{"compound": "Ti5In2Sb", "space_group": "I4/mmm, No. 139", "system": "(100)-oriented surface, 10.4 Å film", "method": "r2SCAN+SOC", "work function [eV]": 4.13}
{"compound": "V4GaGeC2", "space_group": "P-6m2", "system": "(11-20) surface, 4.4 Å film", "method": "r2SCAN+D3(BJ)", "work function [eV]": 3.91}
{"compound": "Au2ZnAl2", "space_group": "Pmmn", "system": "(010) surface, 8.7 Å film", "method": "r2SCAN", "work function [eV]": 4.50}
{"compound": "Ti3Cr2N5", "space_group": "Immm, No. 71", "system": "(001)-oriented surface, 21.9 Å film", "method": "r2SCAN", "work function [eV]": 3.38}